Calculated properties

- m-ZrO2, substitutional Ge impurity at the Zr site paired with a substitutional Hf impurity at the Zr site, charge -2, atom: Ge with 3 O at 1.94 to 2.03 Å, part of the defect: r²SCAN ΔSCF (remark: such values missed their lab check) Ge 2p XPS chemical shift vs. Ge on the Zr site (q = 0) -2.19 eV, initial-state contribution to the Ge 2p core-level shift relative to substitutional Ge on the Zr site in charge state 0 -2.20 eV, core-hole screening contribution to the Ge 2p binding-energy shift with respect to substitutional Ge_Zr with charge 0 0.01 eV
- GeO2 on (001)-oriented Ge, Ge atom (bonded to 1 O at 1.78 Å and 3 Ge at 2.47 to 2.54 Å; 1.5 Å from the defect's centre; 1.2 Å into the Ge from the interface) at an O vacancy (charge 0; 0.1 Å into the amorphous GeO2 from the interface) in a stack: PBEsol ΔSCF on HSE06 geometries (remark: atoms' shifts narrowly missed their lab check; one small model of the interface) ΔBE (Ge 2p, same atom, with defect minus without) -0.17 eV, ΔEB^initial(Ge 2p) vs. the same atom without the defect 0.12 eV, ΔEB^final(Ge 2p), screening term only, vs. the same atom without the defect -0.29 eV
- SiO2/strained-Si0.75Ge0.25(001) (in-plane lattice constant of Si), Ge atom (bonded to 3 Si at 2.39 to 2.47 Å; 2.1 Å from the defect's centre; 7.4 Å into the Si0.75Ge0.25 from the interface) at a Ge vacancy (charge -1; spin moment 1 μB; 6.3 Å into the Si0.75Ge0.25 from the interface) in a stack: PBEsol ΔSCF on HSE06 geometries (remark: atoms' shifts narrowly missed their lab check; one small model of the interface; the alloy is an ordered stand-in; the mean of any spin-split line) ΔBE (Ge 2p, same atom, with defect minus without) -0.75 eV
- SiO2/Si0.25Ge0.75(001) stack (unstrained substrate), Ge atom (bonded to 1 Si at 2.40 Å and 2 Ge at 2.52 to 2.54 Å; 0.0 Å from the defect's centre; 0.3 Å into the Si0.25Ge0.75 from the interface) at a Ge dangling bond (backed by two Ge and one Si) (charge -1; 0.3 Å into the Si0.25Ge0.75 from the interface) in a stack: PBEsol ΔSCF on HSE06 geometries (remark: atoms' shifts narrowly missed their lab check; one small model of the interface; the alloy is an ordered stand-in) ΔBE (Ge 2p, same atom, with defect minus without) -1.21 eV, ΔEB^initial(Ge 2p) vs. the same atom without the defect -1.12 eV, ΔEB^final(Ge 2p), screening term only, vs. the same atom without the defect -0.09 eV